At the HSE06+D3(BJ) level, CdZnSeTe (P3m1) shows a calculated electronic band gap of 0.8 eV.